DFT results

Q: What does r2SCAN give for Ce5Y2O13 (R3m)?
A: The electron effective mass is 12.00 m_e.

Task: estimate the r2SCAN result for Sr3In3Sn8 (Immm).
Answer: volume 30.2 Å³/atom

Task: estimate the r2SCAN result for La4YPd15 (P4/mmm).
Answer: mean Bader charge (La) 1.47 e, mean Bader charge (Y) 1.74 e and mean Bader charge (Pd) -0.51 e

Task: estimate the r2SCAN result for ScPd5Al2 (I4/mmm).
Answer: interband ε2 (3 eV) 17 and interband ε2 (5 eV) 7.0

Q: What does r2SCAN give for CaPd3Zn2 (P6/mmm)?
A: The shear modulus is 50.2 GPa, the Young's modulus is 131 GPa, the Poisson ratio is 0.30, the density is 7.69 g/cm³, the hydrostatic bulk modulus is 109 GPa and the universal anisotropy index is 0.06.

Q: What does r2SCAN give for alpha-LiAlSiO4 (R3)?
A: The electron mass (in the ab plane) is 0.50 m_e and the electron mass (along c) is 0.51 m_e.

Task: estimate the r2SCAN result for SrCaGa2Si2 (P6_3/mmc).
Answer: interband ε2 (0.5 eV) 12, interband ε2 (0.75 eV) 13, interband ε2 (1 eV) 11, interband ε2 (1.25 eV) 8.6, interband ε2 (1.5 eV) 4.4 and interband ε2 (2 eV) 5.9

Q: What does r2SCAN give for MgMn4S8 (F-43m)?
A: The plasma frequency is 2.13 eV, the rms Fermi velocity is 3.39 ×10⁵ m/s, the resistivity times mean free path is 38.1 ×10⁻¹⁶ Ω m² and the spin polarisation of current is 100 %.

Q: What does r²SCAN+U give for SrMnO2Cl (Cmcm)?
A: The electron mass (along c) is 0.89 m_e and the electron mass (along a) is 32 m_e.

Task: estimate the r2SCAN result for YAgGa (P-6m2).
Answer: width of hyperbolic range 0.00 eV and mean interband ε2 from 800 to 2500 nm 33

Q: What does HSE06 give for FeRh2IrO8 (Cmmm)?
A: The sizes of the largest moments within atomic spheres (Fe) is 3.99 μB, the sizes of the largest moments within atomic spheres (Rh) is 0.50 μB and the sizes of the largest moments within atomic spheres (O) is 0.19 μB.

Task: estimate the r2SCAN result for SrTiV2O8 (C2/c).
Answer: mean Bader basin volume (Sr) 17.6 Å³, mean Bader basin volume (Ti) 6.8 Å³, mean Bader basin volume (V) 7.5 Å³ and mean Bader basin volume (O) 16.3 Å³